First-principles data

compound & system & method & remark & log10 of the rate constant from the adsorbed state in s⁻¹ at 250 °C \\
\hline
bare Cu(111) & reaction [C4H10Si]H* + Ru(EtCp)2 → [C4H10Si]Ru(EtCp)* + EtCpH (Ru(EtCp)2 = bis(ethylcyclopentadienyl)ruthenium) at a full inhibitor layer of butylsilane (bound by SiH3(nBu) → SiC4H11* + ½ H2; 6.1 per nm²), 1.48 nm² cell, gas at 10 Pa & transition-state theory on rev-vdW-DF2//r2SCAN+rVV10 & not checked against measurements; from a constrained structure, not a true saddle; with estimated vibrations & -83.7 \\
OH-terminated amorphous HfO2 (6.7 OH nm⁻²) & reaction O-H* + HfCp(NMe2)3 → O-Hf(C5H5)(NMe2)2* + HNMe2 (HfCp(NMe2)3 = (cyclopentadienyl)tris(dimethylamido)hafnium) at a full inhibitor layer of 1-octanethiol (bound by OctSH + OH* → C8H17S* + H2O; 4.2 per nm²), less one molecule per cell,, 1.19 nm² supercell, gas pressure 10 Pa & transition-state theory on rev-vdW-DF2//r2SCAN+rVV10 & not checked against measurements; a surface atom is drawn up, over an unknown barrier; from a constrained structure, not a true saddle; one patch of a glass that a learned potential made; the top may be a constrained point on the way into the layer; with estimated vibrations & -13.7 \\
methylated amorphous SiO2 (a model of SiOCH), with 2.8 Si-CH3 and 1.4 OH per nm² & reaction O-H* + Ru(EtCp)(NC4H4) → O-Ru(NC4H4)* + EtCpH (Ru(EtCp)(NC4H4) = (ethylcyclopentadienyl)(pyrrolyl)ruthenium), 1.45 nm² cell, gas at 10 Pa & transition-state theory on optB88-vdW//r2SCAN+rVV10 & r2SCAN+rVV10 missed its lab check on sticking probabilities; a lower path may exist; one patch of a glass that a learned potential made; the slab may have a lower form & -8.9 \\
clean (0001) surface of ruthenium & reaction [C6H5N]H* + NiCp2 → [C6H5N]Ni(C5H5)* + CpH (NiCp2 = bis(cyclopentadienyl)nickel) at a full inhibitor layer of aniline (bound by aniline → C6H6N* + ½ H2; 1.9 per nm²), less one molecule per cell,, 1.57 nm² supercell, gas pressure 10 Pa & transition-state theory on optB88-vdW//r2SCAN+rVV10 & not checked against measurements; a higher saddle may lie on the way; a spectator ligand has slipped on or left its metal; its electronic state is in doubt; with estimated vibrations & -7.8 \\
bare W(110) & reaction HfI4 → HfI3* + I* at a full inhibitor layer of (dimethylamino)trimethylsilane (bound by SiMe3(NMe2) → SiC5H14N* + ½ H2; 2.0 per nm²), 1.48 nm² cell, gas at 10 Pa & transition-state theory on rev-vdW-DF2//r2SCAN+rVV10 & not checked against measurements; from a constrained structure, not a true saddle; the inhibitors move aside, over an unknown barrier; the rate leaves out the wait in a deeper state, so may be far too fast; the top may be a constrained point on the way into the layer; with estimated vibrations & 10.9 \\
bare TiN(100) slab & reaction RuCpEt(CO)2 → Ru(C5H5)(CO)2* + Et* (RuCpEt(CO)2 = dicarbonyl(cyclopentadienyl)(ethyl)ruthenium) at a full inhibitor layer of butanethiol (bound by BuSH → C4H9S* + ½ H2; 5.6 per nm²), less one molecule per cell,, 1.78 nm² supercell, gas pressure 10 Pa & transition-state theory on optB88-vdW//r2SCAN+rVV10 & not checked against measurements; from a constrained structure, not a true saddle; its electronic state is in doubt; the inhibitors move aside, over an unknown barrier; the reference layer relaxed to a lower form; with estimated vibrations & -23.8 \\